According to PBEsol on HSE06 geometries, a Ga dangling bond (backed by three N) with Ge in place of the Ga (charge 0; 0.6 Å into the GaN from the interface at the Ga face (0001) of GaN; nearest its centre are Ge at 0.0 Å, N at 2.0 Å and N at 2.0 Å) in a stack of Al₂SiO₅-covered GaN(0001) (remark: atoms' shifts narrowly missed their lab check; one small model of the interface) has an average initial-state Ga 2p BE shift due to the defect for the 2 atoms in the higher-valued of 2 groups 3.4 Å from its center of 0.03 eV, a mean initial-state O 1s core-level shift (CLS) in binding energy due to the defect for 2 atoms at 3.5 Å from its centre of 0.04 eV and a defect-induced N 1s BE shift in the initial-state approximation (one atom, 3.5 Å from the defect center) of -0.04 eV.